DFT results

r2SCAN on HSE06 geometries gives Ti on Si's site next to interstitial C in 4H-SiC (P63mc) (4H polytype, charge +1, spin 1/2, on the quasi-cubic site of Si, about Cs symmetry, nucleus: C with 1 C at 1.29 Å, 1 Si at 1.78 Å and 1 Ti at 2.07 Å, part of the defect, 1.29 Å from the atom with the most spin) (remark: this charge is never the stable one; in a test radical the isotropic part was over 25% off the all-electron value) an isotropic ¹³C hyperfine coupling a of -2.04 MHz and an axial ¹³C hyperfine coupling b (A∥ = a + 2b) of 16.0 MHz. HSE06 gives Mg on C's site next to Si on C's site in C (Fd-3m) (charge -1, spin 1/2, about Cs symmetry, nucleus: C with 3 C at 1.45 to 1.53 Å and 1 Mg at 1.83 Å, 2.3 Å from the atom with the most spin) an isotropic ¹³C hyperfine coupling a of 125 MHz, an axial ¹³C hyperfine coupling b (A∥ = a + 2b) of 35.9 MHz, a net spin on the atom (in its Voronoi cell) of 0.286 electrons, a net s spin on the atom (in its PAW sphere) of 0.023 electrons and a net p spin on the atom (in its PAW sphere) of 0.193 electrons.